{"formula": "InZr2N", "sg": "#160", "xc": "DFT (r2SCAN)", "phonon-limited resistivity at 300 K [μΩ cm]": 31.8}
{"formula": "SnNiAuIn", "sg": "#156", "xc": "DFT (r2SCAN)", "phonon-limited resistivity at 300 K [μΩ cm]": 8.9}
{"formula": "AlZr4AsN2", "sg": "#187", "case": "keeping the Ti4AlAsN2 lattice", "xc": "DFT (r2SCAN)", "phonon-limited resistivity at 300 K [μΩ cm]": 25.4}
{"formula": "In2HfTi3", "sg": "#123", "xc": "DFT (PBEsol)", "phonon-limited resistivity at 300 K [μΩ cm]": 31.5}
{"formula": "Cu2Si", "sg": "#63", "xc": "DFT (r2SCAN)", "phonon-limited resistivity at 300 K [μΩ cm]": 10.7}
{"formula": "Sc2MgN", "sg": "#166", "xc": "DFT (r2SCAN)", "phonon-limited resistivity at 300 K [μΩ cm]": 35.4}
{"formula": "Cu3S2", "sg": "#155", "xc": "DFT (r2SCAN)", "remark": "doubtful", "phonon-limited resistivity at 300 K [μΩ cm]": 168.8}
{"formula": "NbW3C4", "sg": "#38", "xc": "DFT (r2SCAN)", "phonon-limited resistivity at 300 K [μΩ cm]": 17.0}
{"formula": "Rh2RuZrB", "sg": "#123", "xc": "DFT (PBEsol)", "phonon-limited resistivity at 300 K [μΩ cm]": 31.1}
{"formula": "MoNb", "sg": "#38", "xc": "DFT (PBEsol)", "phonon-limited resistivity at 300 K [μΩ cm]": 5.5}
{"formula": "hcp copper", "sg": "#194", "xc": "DFT (PBEsol)", "phonon-limited resistivity at 300 K [μΩ cm]": 2.1, "experimental value": "Cu (fcc, Fm-3m): resistivity 1.7 μΩ cm (298 K)"}
{"formula": "Mo5W3", "sg": "#5", "xc": "DFT (r2SCAN)", "phonon-limited resistivity at 300 K [μΩ cm]": 5.7}
{"formula": "TaYGe", "sg": "#129", "case": "keeping the YZrGe lattice", "xc": "DFT (PBEsol)", "phonon-limited resistivity at 300 K [μΩ cm]": 74.0}
{"formula": "SnVTi2", "sg": "#123", "xc": "DFT (r2SCAN)", "phonon-limited resistivity at 300 K [μΩ cm]": 49.0}
{"formula": "Al4Rh2Ru", "sg": "#65", "xc": "DFT (PBEsol)", "phonon-limited resistivity at 300 K [μΩ cm]": 16.1}
{"formula": "La2PTe", "sg": "#123", "case": "keeping the La2AsTe lattice", "xc": "DFT (PBEsol)", "phonon-limited resistivity at 300 K [μΩ cm]": 23.8}
{"formula": "CoPdSn2", "sg": "P-3m1", "case": "on the lattice of CoCuSn2", "xc": "DFT (PBEsol)", "phonon-limited resistivity at 300 K [μΩ cm]": 7.9}
{"formula": "Al2Cu4HfSr", "sg": "#187", "case": "keeping the CaHfCu4Al2 lattice", "xc": "DFT (r2SCAN)", "phonon-limited resistivity at 300 K [μΩ cm]": 25.1}
{"formula": "SrZnPd2Ga", "sg": "I-4m2", "xc": "DFT (PBEsol)", "phonon-limited resistivity at 300 K [μΩ cm]": 13.8}
{"formula": "Ni3AuSn2", "sg": "P-3m1", "xc": "DFT (PBEsol)", "phonon-limited resistivity at 300 K [μΩ cm]": 13.7}
{"formula": "Zn2NbTi", "sg": "#123", "xc": "DFT (r2SCAN)", "phonon-limited resistivity at 300 K [μΩ cm]": 18.6}
{"formula": "NbZr2C2N", "sg": "#164", "xc": "DFT (PBEsol)", "phonon-limited resistivity at 300 K [μΩ cm]": 20.3}
{"formula": "RuAl5", "sg": "I4/mcm", "xc": "DFT (PBEsol)", "phonon-limited resistivity at 300 K [μΩ cm]": 42.0}
{"formula": "VNb2CN2", "sg": "#8", "xc": "DFT (r2SCAN)", "phonon-limited resistivity at 300 K [μΩ cm]": 36.3}